Simulation summary

When rhombohedral ScZr4Te8 (R-3m, No. 166) is calculated with r2SCAN+rVV10, the density is 6.25 g/cm³, the energy above competing phases is 23 meV/atom, the cohesive energy is 4.83 eV/atom and the states at Fermi level is 0.47 per eV per atom.

We ran r2SCAN+U on NaVO2 (R-3m) and found that its density is 4.21 g/cm³ and its energy above competing phases is -51 meV/atom.

When triclinic MgSi12O24 (P1, No. 1) (spin-unpolarized) is calculated with r2SCAN meta-GGA, the density is 2.52 g/cm³ and the cohesive energy is 6.27 eV/atom.

When tetragonal Ta4Co5 (I4/mmm, No. 139) is calculated with r2SCAN meta-GGA, the density is 13.62 g/cm³, the energy above competing phases is 127 meV/atom, the cohesive energy is 6.22 eV/atom and the states at Fermi level is 0.44 per eV per atom.

We ran r2SCAN+rVV10 on MgHg2CdSe4 (I-42m) and found that its density is 6.32 g/cm³, its energy above competing phases is 28 meV/atom and its cohesive energy is 2.58 eV/atom.

When orthorhombic Ba2Ag5Zn5 (Amm2, No. 38) is calculated with r2SCAN+rVV10, the density is 7.51 g/cm³, the energy above competing phases is 4 meV/atom, the cohesive energy is 2.61 eV/atom and the states at Fermi level is 0.50 per eV per atom.

When tetragonal Cu2HgO4 (I4_1/a, No. 88) is calculated with r2SCAN meta-GGA, the density is 8.38 g/cm³, the energy above competing phases is 0 meV/atom and the cohesive energy is 3.36 eV/atom.

We ran r2SCAN meta-GGA on monoclinic In24CrSi23O72 (C2, No. 5) and found that its density is 4.76 g/cm³, its energy above competing phases is 86 meV/atom and its cohesive energy is 5.46 eV/atom.

When Y15FeGe16O56 (Cm) is calculated with r2SCAN meta-GGA, the density is 5.91 g/cm³, the energy above competing phases is 4 meV/atom and the cohesive energy is 6.05 eV/atom.

We ran r2SCAN meta-GGA on triclinic Sr8Hg7BeS16 (P-1, No. 2) and found that its density is 4.45 g/cm³, its energy above competing phases is 93 meV/atom and its cohesive energy is 3.48 eV/atom.

When triclinic La8Ir8O23(CO) (P1, No. 1) (spin-unpolarized) is calculated with r2SCAN meta-GGA, the density is 9.75 g/cm³ and the cohesive energy is 6.09 eV/atom.

We ran GGA-PBEsol on orthorhombic YCrB4 (Pbam, No. 55) and found that its density is 5.35 g/cm³ and its energy above competing phases is -86 meV/atom. As measured, YCrB4 (Pbam) has a density of 5.14 g/cm³ (YCrB4 type).

We ran HSEsol on tetragonal Pb7MgAl16Te32 (I422, No. 97) and found that its density is 5.78 g/cm³.

When Er2Cu3Si (Pmm2) is calculated with r2SCAN meta-GGA, the density is 8.71 g/cm³, the energy above competing phases is 47 meV/atom and the states at Fermi level is 0.51 per eV per atom.

When rhombohedral Rb2Sr(SeO3)2 (R-3m, No. 166) is calculated with r2SCAN+rVV10, the density is 4.21 g/cm³, the energy above competing phases is 11 meV/atom and the cohesive energy is 4.21 eV/atom.

We ran vdW-DF3-opt2 on trigonal Sn3TeSe2 (P-3m1, No. 164) and found that its density is 6.18 g/cm³, its energy above competing phases is 6 meV/atom and its states at Fermi level is 0.01 per eV per atom.

We ran r2SCAN meta-GGA on antifluorite Li2O and found that its density is 2.06 g/cm³, its energy above competing phases is -734 meV/atom and its cohesive energy is 3.97 eV/atom. In the lab, Li2O (Fm-3m) shows a density of 2.013 g/cm³ (CaF2 type) and a cohesive energy of 4.16 eV per atom.

When monoclinic KCr3S5 (C2/m, No. 12) is calculated with r2SCAN+rVV10, the density is 3.49 g/cm³, the energy above competing phases is -9 meV/atom and the cohesive energy is 4.26 eV/atom.

We ran r2SCAN meta-GGA on tetragonal La2MgAl7 (P-4m2, No. 115) and found that its density is 3.73 g/cm³, its energy above competing phases is 18 meV/atom, its cohesive energy is 3.84 eV/atom and its states at Fermi level is 0.58 per eV per atom.

When Cu5Cr2O10 (P-1) is calculated with r2SCAN+U, the density is 4.80 g/cm³ and the energy above competing phases is 71 meV/atom.

We ran r2SCAN meta-GGA on Pt15AlSn4 (P4/mmm) and found that its density is 17.80 g/cm³, its energy above competing phases is 0 meV/atom, its cohesive energy is 5.55 eV/atom and its states at Fermi level is 0.31 per eV per atom.

We ran r2SCAN+rVV10 on hexagonal Pd5GeSb (P6_3cm, No. 185) and found that its density is 10.89 g/cm³, its energy above competing phases is 34 meV/atom, its cohesive energy is 4.60 eV/atom and its states at Fermi level is 0.48 per eV per atom.

We ran r2SCAN+rVV10 on YSb3Te6 (R3m) and found that its density is 6.12 g/cm³, its energy above competing phases is 15 meV/atom and its cohesive energy is 3.28 eV/atom.

We ran r2SCANh on CrSn7O16 (R-3) and found that its density is 7.40 g/cm³ and its energy above competing phases is 143 meV/atom.

When tetragonal Pr5Si3 (I4/mcm, No. 140) is calculated with r2SCAN meta-GGA, the density is 5.98 g/cm³, the energy above competing phases is -6 meV/atom and the states at Fermi level is 0.61 per eV per atom.

When monoclinic Ag2CdGeTe2S2 (C2, No. 5) is calculated with r2SCAN meta-GGA, the density is 5.52 g/cm³, the energy above competing phases is 28 meV/atom and the cohesive energy is 2.94 eV/atom.

When Sm11Mg9Ni4 (Cmmm) is calculated with r2SCAN meta-GGA, the density is 5.75 g/cm³ and the states at Fermi level is 0.86 per eV per atom.

When tetragonal PbBi2O6 (P4_2/mnm, No. 136) is calculated with r2SCAN meta-GGA, the density is 8.92 g/cm³, the energy above competing phases is 61 meV/atom, the cohesive energy is 3.71 eV/atom and the states at Fermi level is 0.30 per eV per atom.

When hexagonal SrIn2Bi2 (P6_3/mmc, No. 194) is calculated with r2SCAN+rVV10, the density is 6.87 g/cm³, the energy above competing phases is -15 meV/atom, the cohesive energy is 2.94 eV/atom and the states at Fermi level is 0.03 per eV per atom.

We ran r2SCAN meta-GGA on orthorhombic ZrGe2O6 (Pbcn, No. 60) and found that its density is 6.15 g/cm³, its energy above competing phases is 30 meV/atom and its cohesive energy is 5.80 eV/atom.

When rhombohedral Sb2TeS2 (R3m, No. 160) is calculated with optB86b-vdW, the density is 5.40 g/cm³ and the energy above competing phases is 25 meV/atom.

We ran r2SCAN+rVV10 on Pd2AgBi (Fm-3m) and found that its density is 12.31 g/cm³, its energy above competing phases is 10 meV/atom, its cohesive energy is 3.86 eV/atom and its states at Fermi level is 0.33 per eV per atom.